Computed values

We ran r²SCAN+rVV10 with HSE06 band edges on Pbcm TlF (100) with an I4_1/a CaWO4 (001) overlayer and found that its valence band offset E_v(CaWO4) − E_v(TlF) is -2.05 eV and its conduction band offset E_c(CaWO4) − E_c(TlF) is 0.0320 eV. When I4_1/a SrAu2O4 (100) with a P6_3mc AlN (10-10) overlayer is calculated with r²SCAN+rVV10 with HSE06 band edges, the valence band offset E_v(AlN) − E_v(SrAu2O4) is 0.493 eV and the conduction band offset E_c(AlN) − E_c(SrAu2O4) is 3.01 eV. When Cmc2_1 BaZnF4 (010) with a F-43m CdS (110) overlayer is calculated with r²SCAN+rVV10 with HSE06 band edges, the valence band offset E_v(CdS) − E_v(BaZnF4) is 3.42 eV and the conduction band offset E_c(CdS) − E_c(BaZnF4) is -1.64 eV. When I4_1/amd HfSiO4 (100) with a Pnma SrGd2O4 (100) overlayer is calculated with r²SCAN+rVV10 with HSE06 band edges (remark: 4f levels left out), the valence band offset E_v(SrGd2O4) − E_v(HfSiO4) is 1.32 eV and the conduction band offset E_c(SrGd2O4) − E_c(HfSiO4) is -0.883 eV.